Ge:Si (Fd-3m, [Si] = 6.8×10²⁰ cm⁻³, 1.56% of Ge sites), periodic array of neutral dopants, at the undoped r2SCAN lattice, no spin-orbit coupling, conduction band edge taken at L | HSE06 on r²SCAN geometries (remark: not checked against measurements; the band edge that is followed isn't the host's outermost in this method) | calculated bandgap of the undoped material: 0.734 eV
B-substituted 4H-SiC (P63mc, 2.78% of Si atoms replaced, dopant density 1.3×10²¹ cm⁻³), periodic array of neutral dopants, site beside 4 C (hexagonal), at the undoped r2SCAN lattice, site symmetry 3m, no spin-orbit coupling | HSE06 on r²SCAN geometries (remark: not checked against measurements) | calculated bandgap of the undoped material: 3.137 eV
Al-doped SiGe (F-43m, 6.25% of Ge sites substituted, 1.5×10²¹ cm⁻³), ordered alloy, periodic array of neutral dopants, at the undoped r2SCAN lattice, no spin-orbit coupling | r2SCAN (remark: not checked against measurements) | calculated bandgap of the undoped material: 0.774 eV
Si (Fd-3m) with C on 0.463% of the Si sites (2.3×10²⁰ cm⁻³), periodic array of neutral dopants, at the undoped r2SCAN lattice, no spin-orbit coupling | TASK on r²SCAN geometries (remark: not checked against measurements) | calculated bandgap of the undoped material: 1.024 eV | calculated doped-supercell band gap (filled to empty bands, sampled k-points): 1.018 eV
ZnO (P63mc) with Sb on 2.08% of the Zn sites (8.8×10²⁰ cm⁻³), periodic array of neutral dopants, at the undoped r2SCAN lattice, site symmetry 3m, no spin-orbit coupling | TASK on r²SCAN geometries (remark: not checked against measurements) | calculated bandgap of the undoped material: 2.066 eV
β-Ga2O3 (space group C2/m) doped with 1.6×10²¹ cm⁻³ Ge (4.17% substitution on the Ga sublattice), periodic array of neutral dopants, site beside 4 O, at the undoped r2SCAN lattice, site symmetry m, no spin-orbit coupling | HSE06 on r²SCAN geometries (remark: not checked against measurements) | calculated bandgap of the undoped material: 4.149 eV
GaAs (F-43m) with Mg on 3.12% of the Ga sites (6.9×10²⁰ cm⁻³), periodic array of neutral dopants, at the undoped r2SCAN lattice, no spin-orbit coupling | TASK on r²SCAN geometries (remark: not checked against measurements) | calculated bandgap of the undoped material: 1.550 eV
InGaZnO4 (R3m) with Ce on 11.1% of the Ga sites (1.4×10²¹ cm⁻³), crystal with Ga and Zn in separate layers, periodic array of neutral dopants, at the undoped r2SCAN lattice, no spin-orbit coupling | HSE06 on r²SCAN geometries (remark: not checked against measurements) | calculated bandgap of the undoped material: 2.995 eV | calculated doped-supercell band gap (filled to empty bands, sampled k-points): 0.203 eV